Calculated properties

Task: estimate the r²SCAN result for the 12 non-hydroxyl O atoms (those within 4 Å of the defect) at interstitial H (charge -1; as a hydroxyl; nearest metals Zn at 2.6 Å, In at 2.6 Å, Zn at 3.0 Å, In at 3.0 Å and In at 3.2 Å) in amorphous 5:1:3 indium-gallium-zinc oxide (remark: not checked against measurements; a learned potential made the glass; it may ionize in a larger cell; metals trap two of the electrons, and in HSE06 such forms are almost never as stable as charge +1; includes a lasting rearrangement of the glass; without the cell's charged background, about 0.2 eV higher per unit of positive charge).
Answer: average initial-state O 1s BE shift vs. the same atoms in the defect-free cell -0.01 eV

Task: estimate the r²SCAN+rVV10 result for Cu4 supported on H-capped Si(111), with a single H atom per top-layer Si atom (lowest form found, unreacted with the surface) (remark: this method missed its lab check; rests on an intact structure that is metastable against reacting with the surface).
Answer: formation energy per atom relative to the bulk metal 1.58 eV, mean adsorption energy per atom relative to free atoms (positive = exothermic) 2.56 eV and E_frag (2 + 2 atoms, fragments adsorbed) 1.95 eV

Task: estimate the r²SCAN result for an N vacancy in a TiN(111)/monoclinic HfO2(001)/TiN(111) stack (3.5 Å inside the electrode from interface 1, at a site bonded to 6 Ti, 6.3×10¹³ per cm²) (remark: one site in one model).
Answer: shortest distance between Ti atoms across the vacancy 3.03 Å

Q: What does ωB97M-V//ωB97X-D3(BJ) give for the gas-phase dissociative ionization e⁻ + MgHEt → MgEt⁺ + H + 2 e⁻ (remark: not checked against measurements)?
A: The 0 K thermochemical limit for the reaction is 9.38 eV.

Task: estimate the B3LYP-D4/C-PCM with no outer waters result for [Pb(NH3)2(H2O)2]2+ in water (distorted seesaw, singlet).
Answer: r(Pb–NH₃) 2.467 Å, shortest lead–water bond length 2.602 Å and greatest lead–oxygen bond length to an aqua ligand 2.608 Å

Q: What does B2GP-PLYP-D3(BJ)//ωB97X-D3(BJ) give for gaseous Ti(SH)4 (name: tetrakis(sulfanyl)titanium) (remark: not checked against measurements)?
A: The first vertical ionization energy is 9.68 eV, the adiabatic ionization energy (AIE) is 8.99 eV, the vertical electron affinity (VEA) is 1.58 eV, the EA_adiab is 2.15 eV and the vertical detachment energy (VDE) of the anion is 2.50 eV.

Task: estimate the GGA-PBEsol result for rutile-phase TiO2 containing 2 Al in place of Ti and 1 vacant O site per 8 formula units (lowest arrangement found, (101) film strained 50% of the way to the lattice of IrO2, space group P1) (remark: not checked against measurements).
Answer: lowest zone-centre optical mode frequency (23-atom cell, LO–TO splitting neglected) 92 cm⁻¹ and ω_max(Γ) (optical modes, 23-atom cell, no LO-TO splitting) 851 cm⁻¹

Q: What does rev-vdW-DF2 give for HI on the silicon-terminated IrSi(011) surface, Miller index referred to axes b < a < c (remark: some starts fell apart, so it may be short-lived)?
A: The ΔZPVE on adsorption is 0.03 eV, the total net Bader charge summed over the adsorbate atoms is 0.08 e, the work-function difference between the surface with and without the adsorbate, one adsorbate per 1.57 nm² is -0.24 eV and the ω_max of the adsorbate (harmonic) is 1961 cm⁻¹.